Calculated properties

We ran LDA on a neutral N interstitial in rock-salt ScN (space group Fm-3m) (32-atom cell, Sc-rich) (remark: doubtful: it includes the strain energy of another functional's geometry) and found that its formation energy is 7.48 eV.
When a neutral hafnium-site vacancy in trigonal HfSnS4 (space group P-3m1) (36 atoms per supercell, pure elements as reference) is calculated with LDA (remark: doubtful: it includes the strain energy of another functional's geometry), the formation energy is 7.22 eV.
When a neutral Hg-on-Cd antisite (next to 4 Te) in Cd4HgSeTe4 (space group Cm) (30-atom cell, from the pure elements) is calculated with LDA (remark: doubtful: it includes the strain energy of another functional's geometry), the formation energy is 0.46 eV.
When a neutral Ru vacancy (next to 6 Ru, 6 Ti and 2 Zn) in Ti5Ru6Zn (space group Immm) (24-atom cell, from the pure elements) is calculated with PET-OMat-S (machine-learned potential), the formation energy is 2.12 eV.
We ran PBEsol on a neutral zinc-on-platinum antisite defect in cubic HfPtNiZn (space group F-43m) (32 atoms per supercell, pure elements as reference) and found that its formation energy is 1.48 eV.
When a neutral Zn vacancy in Ag5ZnIn (space group P4/mmm) (28-atom cell, from the pure elements) is calculated with MACE-MPA-0 (machine-learned potential), the formation energy is 0.64 eV.
We ran HSE06 on a neutral cadmium-site vacancy (site 4 of 4) in trigonal MgCd2Te3 (space group P3m1) (36 atoms per supercell, pure elements as reference) (remark: doubtful: it includes the strain energy of another functional's geometry) and found that its formation energy is 3.69 eV.
We ran r2SCAN+D3(BJ) on a neutral selenium-site vacancy in rhombohedral TaMoS3Se (space group R3m) (24 atoms per supercell, pure elements as reference) and found that its formation energy is 3.23 eV.
We ran r2SCAN on a neutral cobalt-site vacancy (next to 11 Co and 1 Ti) in tetragonal TiCo8 (space group I4/mmm) (27-atom simulation cell, Ti-rich chemical potentials) (remark: doubtful) and found that its formation energy is 1.61 eV.
We ran HSE06 on a neutral Sr vacancy in Sr2Pd4Ge3Si (space group P-4m2) (30-atom cell, from the pure elements) (remark: doubtful: it includes the strain energy of another functional's geometry) and found that its formation energy is 3.72 eV.
We ran LAK on a neutral O vacancy (site 1 of 6) in Al4GeSiO10 (space group Amm2) (48-atom cell, from the pure elements) (remark: doubtful: it includes the strain energy of another functional's geometry) and found that its formation energy is 6.44 eV.
We ran r2SCAN on a neutral hydrogen interstitial defect in monoclinic Cd6SSe4Te (space group Cm) (36 atoms per supercell, pure elements as reference) and found that its formation energy is 1.78 eV.
When a neutral sulfur-site vacancy (site 7 of 10) in trigonal TiSn3NbS10 (space group P3m1) (45 atoms per supercell, pure elements as reference) is calculated with rVV10, the formation energy is 1.86 eV.
We ran PBEsol on a neutral cesium-on-rubidium antisite defect in tetragonal CsRbK2OI2 (space group I4mm) (35 atoms per supercell, pure elements as reference) and found that its formation energy is -0.14 eV.
We ran MACE-MPA-0 (machine-learned potential) on the neutral nitrogen self-interstitial in orthorhombic Ti4N (space group Cmmm) (30-atom simulation cell, Ti-rich chemical potentials) and found that its formation energy is -0.03 eV.
When a neutral selenium-site vacancy (site 4 of 7) in trigonal HfSn3SSe7 (space group P3m1) (36 atoms per supercell, pure elements as reference) is calculated with MACE-MPA-0+D3(BJ) (machine-learned potential), the formation energy is 1.30 eV.
We ran r2SCAN on a neutral Pt-on-Al antisite (next to 6 Al and 8 Ni) in PtNi5Al6 (space group Pmmm) (24-atom cell, from the pure elements) and found that its formation energy is 0.61 eV.
We ran SevenNet-l3i5 (machine-learned potential) on a neutral tungsten-site vacancy in tetragonal Ti3WAl2 (space group P4/mmm) (24 atoms per supercell, pure elements as reference) and found that its formation energy is 2.32 eV.
We ran PET-MAD-S 1.6 (machine-learned potential) on a neutral La vacancy in LaGaSe2 (space group Pmn21) (32-atom cell, from the pure elements) and found that its formation energy is 5.47 eV.
We ran PET-MAD-S 1.6 (machine-learned potential) on a neutral titanium-site vacancy in rhombohedral TiNbC (space group R-3m) (24 atoms per supercell, pure elements as reference) and found that its formation energy is 4.75 eV.
When a neutral C interstitial in Mg4Bi3 (space group I-43d) (28-atom cell, Bi-rich) is calculated with MACE-MPA-0 (machine-learned potential), the formation energy is 2.68 eV.
We ran PET-OMat-S (machine-learned potential) on a neutral Cu vacancy (site 2 of 3) in Pt2NiCu5 (space group Pbam) (32-atom cell, from the pure elements) and found that its formation energy is 1.30 eV.
When a neutral O interstitial in Fe8Al (space group I4/mmm) (27-atom cell, Al-rich) is calculated with PBEsol, the formation energy is -0.57 eV.
We ran LDA on a neutral hafnium-site vacancy in monoclinic K2PbHfSe4 (space group P2/m) (32 atoms per supercell, pure elements as reference) (remark: doubtful: it includes the strain energy of another functional's geometry) and found that its formation energy is 6.51 eV.